Simulation summary

## monoclinic ZnGaAsTe (Cc, #9)
r2SCAN+rVV10 results
formation enthalpy: -0.43 eV per atom

## tetragonal strontium azide (I4/mmm, #139)
r2SCAN meta-GGA results
formation enthalpy: -0.18 eV per atom
experiment: Sr(N3)2 (Fddd): formation enthalpy 1.7 kcal/mol

## tetragonal CaAcSnH (P4/nmm, #129)
r2SCAN+rVV10 results
formation enthalpy: -0.77 eV per atom

## RbAs4O6Br (P6/mmm)
r2SCAN+rVV10 results
formation enthalpy: -1.45 eV per atom

## orthorhombic La2NI2Br (Ibam, #72)
r2SCAN meta-GGA results
formation enthalpy: -1.98 eV per atom

## trigonal Rb2TlCl3 (P-3m1, #164)
r2SCAN+rVV10 results
formation enthalpy: -1.92 eV per atom

## Sr4Al4Si4H3 (P3m1)
r2SCAN meta-GGA results
formation enthalpy: -0.50 eV per atom

## tetragonal cesium tin iodide
r2SCAN meta-GGA results
formation enthalpy: -1.06 eV per atom

## rhombohedral HgPdCl6 (R-3c, #167)
r2SCAN+rVV10 results
formation enthalpy: -0.61 eV per atom

## tetragonal CsPbClF2 (P4mm, #99)
r2SCAN meta-GGA results
formation enthalpy: -2.38 eV per atom

## hexagonal SrAl5 (P6/mmm, #191)
DFT (PBE) results
formation enthalpy: -0.14 eV per atom

## cubic Sc3Rh4In (Im-3m, #229)
r2SCAN meta-GGA results
formation enthalpy: -1.01 eV per atom